DFT results

We ran r2SCAN meta-GGA on La substituting for Ba (4-fold site) in Ba5Ga2Sb (space group Fmmm) (1 in 20) and found that its lattice constant a is 12.27 Å, its lattice constant b is 12.30 Å, its lattice constant c is 16.90 Å, its mean distance from the doped site to its 4 nearest neighbours is 3.378 Å and its change in volume per atom is -1.045 %. When a neutral hydrogen monovacancy (V_H) (site 1 of 4) in KH8N3 (space group No. 20) (48-site supercell) is calculated with r²SCAN+D3(BJ), the net spin moment of the cell is 1 μB and the largest spin moment on one atom is 0.297 μB. We ran r2SCAN meta-GGA on a neutral magnesium monovacancy (V_Mg) in magnesium rhodium silicide (MgRh2Si) (space group No. 123) (32-site supercell) and found that its largest shift of a host atom is 0.132 Å. When the (11-20) surface of BaOsCoO6 (space group P312) (10.2 Å film) is calculated with r2SCAN meta-GGA, the largest spin moment on one atom is 2.562 μB. When GaAlAsSb(11-20) (space group No. 160) (thickness t = 8.4 Å) is calculated with DFT-LDA (remark: doubtful: it includes the strain energy of another functional's geometry), the surface energy is 0.69 J/m2. When zinc lead selenide (Zn3PbSe4) (space group No. 221) is calculated with r2SCAN meta-GGA, the elastic Debye temperature is 264.1 K. When the (001) face of NiAu intermetallic (space group No. 129) (thickness t = 13.9 Å) is calculated with HSE06 hybrid DFT (remark: doubtful: it includes the strain energy of another functional's geometry), the surface energy is 0.85 J/m2. When the (001) face of ScPdGa intermetallic (space group No. 62) (thickness t = 3.7 Å) is calculated with r2SCAN meta-GGA, the mean distance to the nearest neighbour is 2.620 Å, the distance between the film's outermost nuclei is 2.446 Å and the shortest distance between two atoms is 2.459 Å. When KRb3Te2Br8I4 (space group No. 6) is calculated with HSE06 hybrid DFT, the density is 3.859 g/cm³, the mean distance to the nearest neighbour is 2.948 Å, the lattice constant a is 8.130 Å, the lattice constant b is 7.889 Å, the lattice constant c is 11.40 Å and the β of the conventional cell is 91.77 °. When the (010) face of cesium silver chloride (Cs2AgCl7) (space group No. 139) (thickness t = 7.6 Å) is calculated with DFT (PBEsol), the ionization energy is 6.93 eV. When MgFeCr3AlO8 (space group No. 160) is calculated with DFT (PBEsol) (remark: not the ground state), the density of states within about 0.4 eV of the Fermi level is 0.232 states/eV per atom, the spin polarisation near the Fermi level is -77.46 % and the largest spin moment on one atom is 3.317 μB. We ran r²SCAN+D3(BJ) on a 2D sheet of WSSe (space group No. 62) (3-layer-thick film) and found that its hole mass (harmonic mean over directions) is 0.858 m_e.